First-principles data

substitutional Ga on Si site 3 (2 Ti and 4 Si neighbors) in layer 1 of the a-Ti0.33Si0.67/Si interface (sample 2); r²SCAN; dopant-induced volume change -2.62 Å³; energy retained once the dopant has been removed 0.0012 eV; absolute residual volume change after dopant removal 0.52 Å³